Simulation summary

- MoO(NH)(OH)* dissociation to Mo(NH)(OH)* and O* on the Mo/N termination of β-Mo2N(001): RPBE//rev-vdW-DF2 (remark: this method puts whole depositions too far uphill) energy of reaction with all species adsorbed separately 0.36 eV
- bare Cu(111), HfCl4 adsorbed on a full inhibitor layer of diethyl sulfide (bound by Et2S → C4H9S* + ½ H2; 2.7 per nm²), 1.48 nm² cell: r2SCAN+rVV10 (remark: the inhibitors move aside, over an unknown barrier) closest Cl···Cu contact, Cl of the molecule to Cu of the surface 2.53 angstrom, closest approach of the molecule's Hf to any inhibitor S atom 2.76 angstrom, closest Hf···Cu contact, Hf of the molecule to Cu of the surface 2.82 angstrom, elevation of the precursor's Hf above the highest non-hydrogen atom of the undisturbed layer -1.1 angstrom, Bader net charge of the adsorbate -0.32 e
- cristobalite-like GeSe2 [I-42d], yttrium atom occupying a germanium lattice site: HSE06 hybrid DFT nearest-neighbour Y–Se distance, charge state +1 2.69 angstrom, off-center displacement of Y (charge state +1) 1.89 angstrom, nearest-neighbour Y–Se distance, charge state -1 2.70 angstrom, off-center displacement of Y (charge state -1) 0.02 angstrom
- slab model of the tetragonal Hf0.5Zr0.5O2 (101) surface (P42/nmc, free-standing, 6 cation layers), indexed on a 3.6 × 3.6 × 5.2 Å cell, Hf and Zr in alternate planes, bare, doped with 1 Si for Hf per 45 Å² cell, dopants in the second cation layer: PBEsol on r2SCAN+rVV10 geometries (remark: the same calculation in r2SCAN+rVV10 missed its lab check) segregation energy relative to the film center (negative = favorable) -0.069 eV per Si
- HOCl + GeH2(SiH3)2 reaction yielding HCl + GeH2(SiH3)(OSiH3) in water, 1 M undissociated species in pure water, implicit solvent only: ωB97M-V/SMD//B3LYP-D4 (remark: checked against only a few measurements) Gibbs free energy of reaction at 25 °C -333.6 kJ mol⁻¹, electronic reaction energy ΔE -338.0 kJ mol⁻¹
- hydroxylated monoclinic HfO2(-111) surface (2.3 terminal OH/nm², 2.3 bridging OH/nm²), surface Hf atom (bonded to 6 O, and to F of the adsorbate; 1.9 Å below the adsorbate-free surface's top heavy atom) beside intact adsorbed hexafluorobutadiene, θ = 0.76 nm⁻²: r2SCAN ΔSCF on r2SCAN+rVV10 geometries (remark: its lab check passed, but had no case like this; a bond of the surface opens; less sure for a transition metal in a compound) Hf 4f7/2 chemical shift referenced to the substrate's own Hf 4f7/2 line 0.18 eV, initial-state component of the Hf 4f7/2 binding energy shift with respect to the substrate line 0.11 eV, Hf 4f7/2 XPS shift due to final-state effects, measured from the substrate's own peak 0.07 eV
- Ag3 Al2 La1 [P6/mmm], r2SCAN-relaxed structure: DFT (PBEsol) average Fermi velocity 5.38 ×10⁵ m/s
- tin–oxygen bond rupture by the combined action of HF and H3O⁺ in water for the Sn(OH)3–OSi(OH)3 cluster representing tin silicate, extra explicit H2O: 3, etchant: 1 mol/L, preassociated, pathway: metal binds incoming ligand first: B3LYP-D4/C-PCM (remark: this method missed its lab check; the metal has fewer neighbors than in many solids, so may react far more easily than its film; the metal may hold too few waters; ωB97M-V's barriers on metals are below measured ones; forms with a further bridge, which can be much lower, were left out) Gibbs free energy at 25 °C of the upper point relative to the lower point (points taken from the ωB97M-V barrier) 60.9 kJ mol⁻¹